{"compound": "a-Ta3N5", "system": "reaction Ta-N + H2 → Ta-H + H-N of one molecule with one Ta-N bond, at one 2.2 Å bond picked for a low transition state and for a low product, with the attacked Ta bonded to 6 N, and the leaving N to 3 Ta at angles of 94° and 172° to the bond, with the molecule beside it, before it reacts", "method": "r2SCAN+rVV10", "remark": "a learned potential made the glass", "distance from the attacked Ta to the leaving N [Å]": 2.23, "distance from the attacked Ta to the molecule's attacking H [Å]": 3.24, "distance from the molecule's attacking H to the transferred H [Å]": 0.77, "distance from the leaving N to the transferred H [Å]": 2.66}